First-principles data

| formula | space group | functional | remark | formation energy per atom [eV per atom] |
|---|---|---|---|---|
| F5KLiORbTi | Imm2 | DFT (r2SCAN) | - | -3.32 |
| CaCdNaSb | F-43m | PBEsol+D3(BJ) | - | -0.52 |
| AgAlCCl4O | P-1 | optB88-vdW | doubtful: it includes the strain energy of another functional's geometry | -1.22 |
| CNZr2 | Pmma | r2SCAN+SOC | - | -1.38 |